SiCl$_3$N(C(CH$_3$)(NCH$_3$))(CH$_3$) on NiSi(010) with an Ni/Si-terminated surface, indexed with b < a < c by rev-vdW-DF2 (remark: this method missed its lab check on binding energies; a lower, chelated state may have been missed) => harmonic free energy of adsorption at 10 Pa and 200 °C -0.08 eV, harmonic free energy of adsorption at 10 Pa and 300 °C 0.25 eV, harmonic free energy of adsorption at 10 Pa and 400 °C 0.58 eV
AlCl2F on the Al-terminated (10-11) surface of Ni2Al3 by r²SCAN+rVV10//rev-vdW-DF2 (remark: the same calculation in rev-vdW-DF2 missed its lab check on binding energies) => harmonic free energy of adsorption at 10 Pa and 200 °C -1.44 eV, harmonic free energy of adsorption at 10 Pa and 300 °C -1.19 eV, harmonic free energy of adsorption at 10 Pa and 400 °C -0.93 eV
MoOBr$_4$ surface species on a Mo$_5$Si$_3$(110) slab with silicon termination by optB88-vdW//rev-vdW-DF2 (remark: the same calculation in rev-vdW-DF2 missed its lab check on binding energies) => harmonic free energy of adsorption at 10 Pa and 200 °C -2.29 eV, harmonic free energy of adsorption at 10 Pa and 300 °C -1.99 eV, harmonic free energy of adsorption at 10 Pa and 400 °C -1.70 eV